The (10-10) surface of AuScO2 [P63/mmc] (5.6 Å film) was studied in WC, where its calculated band gap equals 2.46 eV. the (010) ordered Hf<sub>0.5</sub>Ti<sub>0.5</sub>C surface [Pmmn, orthorhombic] (6.8 Å film) was studied in PBEsol (remark: doubtful: it includes the strain energy of another functional's geometry), where its surface energy equals 2.00 J/m².